Calculated properties

C7H6BrN3O (P-1) by r²SCAN+rVV10 -> electrons per atom (filled shells, N 2p) 3.5, band centre from the valence band top (filled shells, N 2p) -5.57 eV, electrons per atom (filled shells, Br 4p) 5.0, band centre from the valence band top (filled shells, Br 4p) -2.93 eV
Li4HfIrO6 (C2) by r2SCAN -> electrons per atom (filled shells, Hf 5d) 1.8, band centre from the valence band top (filled shells, Hf 5d) -4.89 eV, electrons per atom (filled shells, Ir 5d) 6.7, band centre from the valence band top (filled shells, Ir 5d) -3.69 eV, electrons per atom (filled shells, O 2p) 5.1, band centre from the valence band top (filled shells, O 2p) -3.89 eV
C10H10N4O4S2 (P2_1/c, no. 14) by r²SCAN+rVV10 -> electrons per atom (filled shells, C 2p) 2.5, band centre from the valence band top (filled shells, C 2p) -5.88 eV, electrons per atom (filled shells, H 1s) 0.6, band centre from the valence band top (filled shells, H 1s) -7.84 eV, electrons per atom (filled shells, O 2p) 4.7, band centre from the valence band top (filled shells, O 2p) -3.35 eV
LiGeBO4 (I-4, no. 82) by r2SCAN -> electrons per atom (filled shells, Ge 4s) 0.6, band centre from the valence band top (filled shells, Ge 4s) -7.50 eV, electrons per atom (filled shells, Ge 4p) 1.0, band centre from the valence band top (filled shells, Ge 4p) -4.22 eV, electrons per atom (filled shells, B 2p) 1.0, band centre from the valence band top (filled shells, B 2p) -4.85 eV